Formula  Symmetry  Theory  Calculated E_g [eV]
RhTa13O34  P-1, No. 2  HSE  3.08